Calculations on As4Se5 (P2_1/m, no. 11) (constrained to the As4S5 lattice) with PBEsol+D3(BJ) yield a calculated E_g of 0.54 eV.